DFT results

In2PSb (I-42d) was studied in PET-OMat-S (machine-learned potential), where its atomic volume equals 31.1 A^3/atom. Within v2-sregTM, the CuAsO4 (110) surface (I41md, No. 109) (4.5 Å thick layer) is found to have a valence band maximum below the vacuum level of 8.18 eV. Within HSE06, the (001) surface of Rb2CoO3 (Cmce) (13.0 Å film) (remark: not the ground state; doubtful: it includes the strain energy of another functional's geometry) is found to have a surface energy σ of 0.38 J/m². the Zr-Ta-Co-Ni compound Zr5Ta3Co2Ni2 (Cm, No. 8) was studied in EAM (force field), where its transverse sound velocity v_t of the polycrystalline aggregate equals 2.271 km/s and its elastic Debye temperature θ_D equals 295.4 K. Within HSE12s, the RbHS (11-20) surface (R3m, No. 160) (15.5 Å thick layer) is found to have a calculated energy band gap of 3.95 eV. Within r²SCAN, the Co-Cu compound Co2Cu5 (C2/m, No. 12) is found to have a magnetization M of 0.50 μB per atom. Within r²SCAN, the (110) surface of Mg2La3Ag (P4/mmm) (11.0 Å film) is found to have an E_vac − E_F of 3.02 eV. Within r2SCAN+SOC, a neutral phosphorus monovacancy (next to 2 Nb and 4 Ta) in TaNbMoP3 (tantalum niobium molybdenum phosphide) (Amm2, No. 38) (30-atom cell, μ_i = μ_i(pure element)) (remark: doubtful: it includes the strain energy of another functional's geometry) is found to have a formation enthalpy of 4.30 eV. Within PBEsol, Sb substituting for Se (site 1 of 5) in HfSSe (P1) (1 in 10) (remark: doubtful: it includes the strain energy of another functional's geometry) is found to have an energy of substitution of 2.44 eV. Within r²SCAN, molybdenum replacing titanium in Ti-Mn-Pt compound TiMn2Pt (P4/mmm, No. 123) (on 1 of 8 sublattice sites) is found to have a mean density of states in a window of roughly ±0.4 eV centred on E_F of 0.911 states/eV per atom, a DOS spin polarization near E_F of 2.99 %, a net spin magnetisation per cell of 1.834 Bohr magnetons and a largest local magnetic moment (spin contribution) of 3.790 Bohr magnetons. W2ReS3Se3 (Cm, No. 8) was studied in r2SCAN+D3(BJ), where its unit-cell edge length a equals 12.78 Å, its lattice parameter b equals 3.265 Å, its lattice parameter c equals 9.874 Å, its calculated density equals 8.534 g/cc, its mean nearest-neighbour distance equals 2.430 Å and its lattice parameter β (conventional cell) equals 123.1 deg. Within PBEsol, a (010)-oriented film of Cr-Ir-Ni compound CrIrNi (around 8 Å in thickness, indices relative to the ordered structure's axes) is found to have a calculated energy band gap of 0.00 eV. Within PBEsol, Sn4SbAs2 (I-42m, No. 121) is found to have a min. optical phonon freq. at Γ (imag. as negative) of 38.95 1/cm. the Mg-La-Y compound MgLaY (I4mm, No. 107) was studied in r2SCAN+SOC, where its mean density of states in a window of roughly ±0.4 eV centred on E_F equals 1.162 states/eV per atom. Within evGW0@PBEsol, PbFCl-type BiOBr is found to have a calculated minimum direct energy gap of 3.911 eV. When it is measured, the smallest direct gap is 3.0 eV (293 K, optical absorption). Within r²SCAN, chlorine replacing iodine (3-fold site) in CsTlI4 (cesium thallium iodide) (P21/c, No. 14) (on 1 of 16 sublattice sites) is found to have a unit-cell edge length a of 7.542 Å, a lattice parameter b of 18.95 Å, a lattice parameter c of 8.618 Å, an average distance from the dopant atom to the nearest neighboring atom of 2.499 Å and a change in average atomic volume of -0.411 %.